Calculated properties

Formula & Symmetry & Functional & Result \\
\hline
Al3Sc7 & #71 & DFT-r2SCAN & bulk modulus B0 70 GPa \\
Hf4Fe2In3Sn2 & P2/m & DFT-r2SCAN & modulus of the Hf atomic spin moment with SO coupling 0.14 μB; modulus of the Fe atomic spin moment with SO coupling 1.57 μB \\
Au2YBaGe2 & #164 & DFT-r2SCAN & ħω_p (intraband, unscreened) 3.20 eV; lowest plasmon energy 12.24 eV; solar energy absorption of an opaque layer 51 %; luminous transmittance T_lum for a 10 nm thin film 31 %; width of the hyperbolic frequency range 0.00 eV; mean ε2 over 800–2500 nm (interband only, no Drude term) 20 \\
Ga16Fe3Y4 & #123 & DFT-r2SCAN & Y 4d contribution to N(EF) in states per eV per Y atom 0.29; Fe 3d contribution to N(EF) in states per eV per Fe atom 0.84; Ga 4s contribution to N(EF) in states per eV per Ga atom 0.033; Ga 4p contribution to N(EF) in states per eV per Ga atom 0.16 \\
Ga2Ni9W & #123 & DFT-r2SCAN & electronic density of states at the Fermi level N(EF) 0.26 per eV per atom \\
AlCu2Sc2 & #127 & DFT-r2SCAN & nearest-neighbour spacing d(Cu–Cu) 2.50 angstrom; nearest-neighbour Sc–Cu distance 2.65 angstrom; nearest-neighbour Cu–Al distance 2.76 angstrom \\
TaCaNaO4 & #63 & DFT-r2SCAN & electron band mass 0.55 m_0 \\
GaRu5Ge4 & #123 & DFT-r2SCAN & ε1 at 633 nm 5.9; imaginary part of the dielectric constant at a wavelength of 633 nm 14 \\
U2CsO4F5 & #63 & DFT-r2SCAN & electron band mass 17.00 m_0 \\
Sr6Au5 & Immm & DFT-r2SCAN & electronic density of states at the Fermi level N(EF) 0.72 per eV per atom \\
(NH4)2MnCl4·2H2O & #121 & r2SCAN+U+rVV10 & magnetic moment per atom 0.0 Bohr magnetons per atom \\
RuK4O4 & #87 & DFT-HSE06 & calculated minimum direct band gap 2.21 eV \\
NpLi2Cl6 & #136 & DFT-HSE06 & calculated Eg 3.5 eV \\
AuRh5Mg6 & #65 & DFT-r2SCAN & Rh 4d contribution to N(EF) in states per eV per Rh atom 0.58; Au 5d contribution to N(EF) in states per eV per Au atom 0.094 \\
PuRb5O6 & #12 & r2SCAN+U & magnetic moment on the plutonium atom 1.31 μB \\
C10H2I2O2S2 & P21/c & r2SCAN+rVV10 shifted to the HSE06 gap & refractive index in the long-wavelength limit 2.13; clamped-ion dielectric permittivity ε(∞) 4.55; n at 589 nm 2.47; long-wavelength birefringence 0.417; Δn(589 nm) 0.695; lowest photon energy with direct absorption coefficient α_dir ≥ 1 μm⁻¹ 1.75 eV \\
Ga3Zn9Mo2 & #164 & DFT-r2SCAN & formation energy per atom -0.1 eV/atom \\
BaSbS2F & P-1 & r2SCAN+rVV10 & single-crystal elastic constant C11 72.9 GPa; single-crystal elastic constant C12 11.7 GPa; single-crystal elastic constant C13 19.0 GPa; single-crystal elastic constant C22 54.5 GPa; single-crystal elastic constant C23 18.2 GPa; single-crystal elastic constant C33 42.8 GPa \\
RhPtB & Pmn21 & DFT-r2SCAN & average Bader volume of Rh 14.6 Å^3; average Bader volume of Pt 16.9 Å^3; average Bader volume of B 5.8 Å^3 \\
RuMgGe & #62 & DFT-r2SCAN & unscreened plasma frequency 2.79 eV; root-mean-square Fermi velocity 3.51 ×10⁵ m/s; ρλ 23.6 ×10⁻¹⁶ Ω m²; minimum unscreened plasma frequency 2.59 eV; maximum plasma frequency 2.94 eV; ρλ along the most favorable axis 20.0 ×10⁻¹⁶ Ω m² \\
WMnP & Pnma & DFT-r2SCAN & Fermi-level DOS including spin-orbit effects 0.44 per eV per atom; binding energy per atom relative to free atoms (SOC included) 5.03 eV/atom \\
Ga3V2Hf4C3 & #15 & DFT-r2SCAN & nearest-neighbour V–C distance 2.06 angstrom; nearest-neighbour Hf–C distance 2.24 angstrom; nearest-neighbour spacing d(Ga–Ga) 2.66 angstrom \\
Ca2PtSi3 & P6/mmm & DFT-r2SCAN & average Bader volume of Ca 13.6 Å^3; average Bader volume of Pt 30.1 Å^3; average Bader volume of Si 22.1 Å^3 \\
CuHgPu2O8 & Pm & DFT-r2SCAN & me* (17° from [100]) 10 m_0; effective electron mass at 17° to the ab-plane normal 19 m_0; electron mass parallel to the b-axis 23 m_0 \\